Q: What does r2SCAN+rVV10//rev-vdW-DF2 give for F-precovered Ru(0001) (9.8 F per nm²) with adsorbed HF (1.02 nm² cell) (remark: the same calculation in rev-vdW-DF2 missed its lab check on clean surfaces; an adsorbed state may be short-lived)?
A: The E_ad (negative = bound) is -0.92 eV.

Q: What does vdW-DF2 give for adsorbed AsH3 on the distorted bare c-TaN(100) surface (coverage 0.65 per nm², intact) (remark: the same calculation in r2SCAN+rVV10 missed its lab check; the thin slab distorts; the surface is metastable, as it has a lower form; at best metastable, as a reacted form is lower in r2SCAN+rVV10)?
A: The energy of adsorption, negative when adsorption is favorable is -0.44 eV.

Q: What does HSE06-D3//r2SCAN+rVV10 give for HexSH adsorbed on Si(100)-(2×1), with one Cl on each dimer atom (coverage 0.85 per nm², intact) (remark: not checked against measurements)?
A: The energy of adsorption, negative when adsorption is favorable is -0.51 eV.

Q: What does vdW-DF2 give for SiMe(NMe2)3 adsorbed on bare Cu(111) (coverage 1.14 per nm², intact) (remark: the same calculation in r2SCAN+rVV10 missed its lab check)?
A: The energy of adsorption, negative when adsorption is favorable is -0.58 eV.

Q: What does HSE06-D3//r2SCAN+rVV10 give for SiMe3(NHSiMe3) adsorbed on amorphous HfO2 with 6.7 OH per nm² (coverage 0.84 per nm², intact) (remark: not checked against measurements; one small patch, and a learned potential made the glass)?
A: The energy of adsorption, negative when adsorption is favorable is -1.33 eV.

Task: estimate the r2SCAN+rVV10 result for Mo(CO)6/α-cristobalite SiO2(101), single-silanol density 4.9 nm⁻² (coverage 0.61 per nm², intact) (remark: this method missed its lab check).
Answer: energy of adsorption, negative when adsorption is favorable -0.56 eV

Task: estimate the rev-vdW-DF2 result for O-precovered Ir(211) (3.7 O per nm²) with adsorbed CH3CHCH2 (1.09 nm² cell) (remark: this method missed its lab check on clean surfaces).
Answer: E_ad (negative = bound) -1.31 eV and change in adsorbate binding energy from the clean surface (positive = weakened, negative = strengthened) 0.69 eV

Task: estimate the HSE06-D3//r2SCAN+rVV10 result for benzotriazole adsorbed on fluorinated α-Al2O3(0001), with 15.3 bridging F per nm² (coverage 0.73 per nm², intact) (remark: not checked against measurements).
Answer: energy of adsorption, negative when adsorption is favorable -0.61 eV

Q: What does r2SCAN+rVV10 give for XeF2 adsorbed on fluorinated wurtzite ZnO(10-10), with 11.9 F per nm² (coverage 0.75 per nm², intact) (remark: not checked against measurements; the surface is metastable, as it has a lower form; at best metastable, as a reacted form is lower in r2SCAN+rVV10)?
A: The energy of adsorption, negative when adsorption is favorable is -0.78 eV.

Task: estimate the ωB97M-V//r2SCAN+rVV10 result for ZnEt2 adsorbed on GaN(0001), with OH on three in four of the top Ga atoms and H2O on the rest (coverage 0.95 per nm², intact) (remark: not checked against measurements; the slab has an unscreened polarization field; the surface is metastable, as it has a lower form).
Answer: energy of adsorption, negative when adsorption is favorable -0.59 eV

Q: What does RPBE//rev-vdW-DF2 give for Si-precovered Mo(110) (10.7 Si per nm²) with adsorbed Si2H6 (1.12 nm² cell) (remark: the same calculation in rev-vdW-DF2 missed its lab check on clean surfaces)?
A: The E_ad (negative = bound) is 0.22 eV.

Q: What does RPBE-D3//r2SCAN+rVV10 give for Ta(NtBu)(NEt2)3 adsorbed on β-Si3N4(0001) with 6.0 F and 6.0 NH per nm² (coverage 0.67 per nm², intact) (remark: not checked against measurements)?
A: The energy of adsorption, negative when adsorption is favorable is -0.87 eV.

Q: What does r2SCAN+rVV10//rev-vdW-DF2 give for CO2 adsorbed on Si-terminated CoSi2(111) (remark: the same calculation in rev-vdW-DF2 missed its lab check)?
A: The E_ad (negative = bound) is -0.91 eV and the formation energy (gas-phase references: H2O, CH4, H2) is 1.42 eV.

Q: What does rev-vdW-DF2 give for Si3H8 adsorbed on Ru/Si-terminated CsCl-type RuSi(110) precovered with 1.2 dmbd per nm² (1.7 nm² cell, dmbd: 2,3-dimethylbutadiene) (remark: this method missed its lab check on clean surfaces; an adsorbate has partly split; it may split as it lands)?
A: The E_ad (negative = bound) is -3.70 eV.

Task: estimate the RPBE//rev-vdW-DF2 result for NO adsorbed on Ni/Si-terminated NiSi(111) (remark: the same calculation in rev-vdW-DF2 missed its lab check).
Answer: E_ad (negative = bound) -1.91 eV and formation energy (gas-phase references: NH3, H2O, H2) 2.18 eV

Q: What does r2SCAN+rVV10//rev-vdW-DF2 give for BHCl2 on the (0001) surface of cobalt (remark: the same calculation in rev-vdW-DF2 missed its lab check)?
A: The E_ad (negative = bound) is -1.89 eV and the formation energy (gas-phase references: HCl, BH3, H2) is -3.66 eV.

Q: What does ωB97M-V//r2SCAN+rVV10 give for trisilylamine adsorbed on Ge(100)-(2×1), with one H on each dimer atom (coverage 0.78 per nm², intact) (remark: not checked against measurements)?
A: The energy of adsorption, negative when adsorption is favorable is -0.58 eV.

Task: estimate the r2SCAN+rVV10 result for Mo(C6H6)2 adsorbed on bare α-MoO3(010) (coverage 0.77 per nm², intact) (remark: not checked against measurements; the gap nearly closes, so it's sensitive to the cell and method; at best metastable, as a reacted form is lower in r2SCAN+rVV10).
Answer: energy of adsorption, negative when adsorption is favorable -2.24 eV

Q: What does optB88-vdW//rev-vdW-DF2 give for O2/Mo3Si(110) (Si-terminated) (remark: the same calculation in rev-vdW-DF2 missed its lab check)?
A: The E_ad (negative = bound) is -2.59 eV and the energy of formation from H2O(g) and H2(g) is 2.18 eV.

Q: What does rev-vdW-DF2//r2SCAN+rVV10 give for SiMe2(NMe2)2 adsorbed on hydroxylated hexagonal La2O3(0001), with 10.0 OH per nm² (coverage 0.83 per nm², intact) (remark: not checked against measurements; one of several forms of this termination; the surface is metastable, as it has a lower form)?
A: The energy of adsorption, negative when adsorption is favorable is -0.80 eV.

Task: estimate the ωB97M-V//r2SCAN+rVV10 result for CoCp(CO)2 adsorbed on hydroxylated anatase TiO2(001), with 4.7 terminal OH per nm² (coverage 0.78 per nm², intact) (remark: not checked against measurements; the real surface's reconstruction is left out).
Answer: energy of adsorption, negative when adsorption is favorable -0.80 eV

Q: What does rev-vdW-DF2//r2SCAN+rVV10 give for SiH2(NHtBu)2 adsorbed on bare AlN(10-10) (coverage 0.59 per nm², intact) (remark: not checked against measurements; partly dissociated, with a bond stretched by over 18%)?
A: The energy of adsorption, negative when adsorption is favorable is -4.16 eV.

Q: What does r2SCAN+rVV10 in VASP give for SiCl4 adsorbed on the clean m-ZrO2(001) surface (coverage 0.93 per nm², intact) (remark: not checked against measurements; the surface is metastable, as it has a lower form; at best metastable, as a reacted form is lower in r2SCAN+rVV10)?
A: The energy of adsorption, negative when adsorption is favorable is -1.75 eV.

Q: What does r2SCAN+rVV10//rev-vdW-DF2 give for Rh(C2H4)2(acac) adsorbed on Rh(111) precovered with 23.5 B per nm² (1.57 nm² cell, acac: acetylacetonate) (remark: the same calculation in rev-vdW-DF2 missed its lab check on clean surfaces; an adsorbed state may be short-lived; the layer has a lower arrangement that the search missed; the search may have missed a lower arrangement of the layer; the slab's lower magnetic state isn't used)?
A: The E_ad (negative = bound) is -2.17 eV.

Task: estimate the rev-vdW-DF2//r2SCAN+rVV10 result for SiH2I2 on an isolated monolayer of MoS2 (coverage 0.72 per nm², intact) (remark: not checked against measurements).
Answer: energy of adsorption, negative when adsorption is favorable -0.43 eV

Q: What does rev-vdW-DF2//r2SCAN+rVV10 give for H2O adsorbed on bare rutile GeO2(110) (coverage 0.93 per nm², intact) (remark: depends on the slab's thickness)?
A: The energy of adsorption, negative when adsorption is favorable is -1.23 eV.